Calculated properties

ωB97M-V//ωB97X-D3(BJ) run on the gas-phase dissociation TaCl2(NH2)⁺ → TaCl2 + NH2⁺ (remark: not checked against measurements; a ground state's spin is unsure) finished: dissociation energy D_0 = 8.67 eV
ωB97M-V//ωB97X-D3(BJ) run on gas-phase dissociation SiMe2(NC4H8)⁻ → SiMe2 + NC4H8⁻, ligand: pyrrolidino (remark: not checked against measurements) finished: dissociation energy D_0 = 3.17 eV
ωB97M-V//ωB97X-D3(BJ) run on reaction CuCl(OH)⁺(g) → Cu(OH)(g) + Cl⁺(g) (remark: not checked against measurements; the double hybrid and the other functionals disagree; unsure, as CCSD(T) disagrees; a ground state's spin is unsure) finished: dissociation energy D_0 = 5.37 eV
ωB97M-V//ωB97X-D3(BJ) run on gas-phase elimination of atomic oxygen from IrO2I⁺ yielding IrOI⁺ (remark: not checked against measurements; a ground state's spin is unsure; spin-contaminated) finished: dissociation energy D_0 = 4.51 eV
ωB97M-V//ωB97X-D3(BJ) run on gas-phase fragmentation of the SiH2Cl⁻ anion to SiHCl⁻ and atomic hydrogen (remark: not checked against measurements) finished: dissociation energy D_0 = 3.25 eV
ωB97M-V//ωB97X-D3(BJ) run on gas-phase dissociation Hguan⁺ → (CH3)2CHNHC(N(CH3)2)NC(CH3)2 + H⁺, parent molecule: N,N'-diisopropyl-N'',N''-dimethylguanidine (remark: not checked against measurements) finished: dissociation energy D_0 = 10.07 eV
ωB97M-V//ωB97X-D3(BJ) run on gas-phase fragmentation of the WO(OH)⁻ anion to W(OH)⁻ and atomic oxygen (remark: not checked against measurements; a ground state's spin is unsure) finished: dissociation energy D_0 = 8.14 eV
ωB97M-V//ωB97X-D3(BJ) run on gas-phase dissociation GeMe(OMe)3⁺ → GeMe(OMe)2⁺ + OCH3 (remark: not checked against measurements) finished: dissociation energy D_0 = 1.27 eV